Simulation summary

## thermal ALD of Al3Ti on Al-terminated Al3Ti(110) from TiCpCl3, then Al(CH3)2Cl, then H2, doses: 10 Pa for 2 s then 100 Pa for 10 s then 100 Pa for 10 s, with 5 s purges
a mean-field microkinetic model on optB88-vdW//rev-vdW-DF2 (worse than guessing on published processes) results
remark: this model missed its lab check; the model has no sink for the precursor's carbon, so any that stays limits growth; saturation is unsure, as dense layers rebuild the surface; no growth of Al3Ti, with solid TiC favoured; that may be false, as this functional puts deposition too far uphill; not yet steady
net Al atom uptake per ALD cycle at 100 °C: 0.00 atoms/nm²
net Ti atom uptake per ALD cycle at 100 °C: 0.00 atoms/nm²
net Al atom uptake per ALD cycle at 200 °C: -0.013 atoms/nm²
net Ti atom uptake per ALD cycle at 200 °C: 0.00 atoms/nm²
net Al atom uptake per ALD cycle at 300 °C: 0.00 atoms/nm²
net Ti atom uptake per ALD cycle at 300 °C: 0.00 atoms/nm²

## thermal Al3Sc ALD on Al3Sc(111) with mixed Al/Sc termination (first precursor Sc(Me-amd)3, second precursor Al(CH3)3), doses: 10 Pa for 2 s then 100 Pa for 10 s, with 5 s purges, Me-amd: N,N'-dimethylacetamidinate
a mean-field microkinetic model on r2SCAN+rVV10//rev-vdW-DF2 (worse than guessing on published processes) results
remark: this model missed its lab check; the precursor already loosens a ligand as it lands; the model has no sink for the precursor's carbon, so any that stays limits growth; the cycles deposit an excess of the co-reactant's metal, with solid C favoured; the co-reactant alone keeps depositing its own metal
net Al atom uptake per ALD cycle at 400 °C: 62 atoms/nm²
net Sc atom uptake per ALD cycle at 400 °C: 0.00 atoms/nm²

## thermally activated (plasma-free) ALD of CoAl on CoAl(110) exposing both Al and Co, exposures in the order CoH(PF3)4, Al(CH3)3, H2, doses: 10 Pa for 2 s then 100 Pa for 10 s then 100 Pa for 10 s, with 5 s purges
a mean-field microkinetic model on r2SCAN+rVV10//rev-vdW-DF2 (worse than guessing on published processes) results
remark: this model missed its lab check; growth from the precursor alone may be false; the slab's lower magnetic state isn't used; no growth of CoAl, with solid AlP favoured; that may be false, as this functional puts deposition too far uphill; not yet steady
net Al atom uptake per ALD cycle at 300 °C: -0.044 atoms/nm²
net Co atom uptake per ALD cycle at 300 °C: 0.0072 atoms/nm²
net Al atom uptake per ALD cycle at 400 °C: -0.0088 atoms/nm²
net Co atom uptake per ALD cycle at 400 °C: 0.023 atoms/nm²

## thermal ALD of RhAl on Al/Rh-terminated RhAl(110) from Rh(C2H4)2Cp, then Al(CH3)3, then H2, doses: 10 Pa for 2 s then 100 Pa for 10 s then 100 Pa for 10 s, with 5 s purges
a mean-field microkinetic model on RPBE//rev-vdW-DF2 (worse than guessing on published processes) results
remark: this model missed its lab check; the model has no sink for the precursor's carbon, so any that stays limits growth; no growth of RhAl; that may be false, as this functional puts deposition too far uphill
net Al atom uptake per ALD cycle at 100 °C: 0.00 atoms/nm²
net Rh atom uptake per ALD cycle at 100 °C: 0.00 atoms/nm²

## thermal ALD growth of Al3Ta on aluminum-terminated Al3Ta(110) from cyclopentadienyltantalum tetracarbonyl followed by Al(CH3)3, doses: 10 Pa for 2 s then 100 Pa for 10 s, with 5 s purges
a mean-field microkinetic model on rev-vdW-DF2 (worse than guessing on published processes) results
remark: this model missed its lab check; the model has no sink for the precursor's carbon, so any that stays limits growth; no growth of Al3Ta, with solid C favoured; that may be false, as this functional puts deposition too far uphill; the co-reactant alone keeps depositing its own metal; not yet steady
net Al atom uptake per ALD cycle at 300 °C: 0.00 atoms/nm²
net Ta atom uptake per ALD cycle at 300 °C: 0.00 atoms/nm²

## thermal ALD of IrAl on Al/Ir-terminated IrAl(110) from Ir(C2H4)2Cp, then Al(CH3)2Cl, then H2, doses: 10 Pa for 2 s then 100 Pa for 10 s then 100 Pa for 10 s, with 5 s purges
a mean-field microkinetic model on optB88-vdW//rev-vdW-DF2 (worse than guessing on published processes) results
remark: this model missed its lab check; the model has no sink for the precursor's carbon, so any that stays limits growth; self-limited growth, with solid C favoured
net Al atom uptake per ALD cycle at 200 °C: 2.1 atoms/nm²
net Ir atom uptake per ALD cycle at 200 °C: 2.1 atoms/nm²
net Al atom uptake per ALD cycle at 300 °C: 3.2 atoms/nm²
net Ir atom uptake per ALD cycle at 300 °C: 2.7 atoms/nm²
net Al atom uptake per ALD cycle at 400 °C: 3.9 atoms/nm²
net Ir atom uptake per ALD cycle at 400 °C: 3.3 atoms/nm²

## thermal ALD of CuAl2 on Al-terminated θ-CuAl2(001) from Cu(acac)2, then Al(N(CH3)2)3, then H2, doses: 10 Pa for 2 s then 100 Pa for 10 s then 100 Pa for 10 s, with 5 s purges, acac: acetylacetonate
a mean-field microkinetic model on r2SCAN+rVV10//rev-vdW-DF2 (worse than guessing on published processes) results
remark: this model missed its lab check; the precursor already loosens a ligand as it lands; the model has no sink for the precursor's carbon, so any that stays limits growth; saturation is unsure, as dense layers rebuild the surface; no growth of CuAl2, with solid C favoured; that may be false, as this functional puts deposition too far uphill
net Al atom uptake per ALD cycle at 300 °C: 0.00 atoms/nm²
net Cu atom uptake per ALD cycle at 300 °C: 0.00 atoms/nm²
net Al atom uptake per ALD cycle at 400 °C: 0.00 atoms/nm²
net Cu atom uptake per ALD cycle at 400 °C: 0.00 atoms/nm²

## thermal ALD process for NiAl with Ni(CO)4 as the first precursor and Al(C2H5)3 as the second reactant on Al- and Ni-co-terminated NiAl(110), doses: 10 Pa for 2 s then 100 Pa for 10 s, with 5 s purges
a mean-field microkinetic model on RPBE//rev-vdW-DF2 (worse than guessing on published processes) results
remark: this model missed its lab check; growth from the precursor alone may be false; the model has no sink for the precursor's carbon, so any that stays limits growth; no growth of NiAl, with solid C favoured; that may be false, as this functional puts deposition too far uphill; not yet steady
net Al atom uptake per ALD cycle at 400 °C: 0.0091 atoms/nm²
net Ni atom uptake per ALD cycle at 400 °C: 0.00 atoms/nm²

## thermal ALD of TiAl on Al-terminated γ-TiAl(110) from Ti(N(CH3)2)4, then Al(N(CH3)2)3, then H2, doses: 10 Pa for 2 s then 100 Pa for 10 s then 100 Pa for 10 s, with 5 s purges
a mean-field microkinetic model on r2SCAN+rVV10//rev-vdW-DF2 (worse than guessing on published processes) results
remark: this model missed its lab check; the model has no sink for the precursor's carbon, so any that stays limits growth; saturation is unsure, as dense layers rebuild the surface; the slab's lower magnetic state isn't used; no growth of TiAl, with solid TiC favoured; that may be false, as this functional puts deposition too far uphill
net Al atom uptake per ALD cycle at 100 °C: 0.00 atoms/nm²
net Ti atom uptake per ALD cycle at 100 °C: 0.00 atoms/nm²
net Al atom uptake per ALD cycle at 200 °C: 0.00 atoms/nm²
net Ti atom uptake per ALD cycle at 200 °C: 0.00 atoms/nm²
net Al atom uptake per ALD cycle at 400 °C: 0.00 atoms/nm²
net Ti atom uptake per ALD cycle at 400 °C: 0.00 atoms/nm²

## thermally activated (plasma-free) ALD of RuAl on RuAl(100) with Al termination, exposures in the order Ru(CO)5, Al(CH3)3, H2, doses: 10 Pa for 2 s then 100 Pa for 10 s then 100 Pa for 10 s, with 5 s purges
a mean-field microkinetic model on optB88-vdW//rev-vdW-DF2 (worse than guessing on published processes) results
remark: this model missed its lab check; growth from the precursor alone may be false; the model has no sink for the precursor's carbon, so any that stays limits growth; no growth of RuAl, with solid C favoured; that may be false, as this functional puts deposition too far uphill
net Al atom uptake per ALD cycle at 100 °C: 0.00 atoms/nm²
net Ru atom uptake per ALD cycle at 100 °C: 0.00 atoms/nm²
net Al atom uptake per ALD cycle at 200 °C: 0.00 atoms/nm²
net Ru atom uptake per ALD cycle at 200 °C: 0.00 atoms/nm²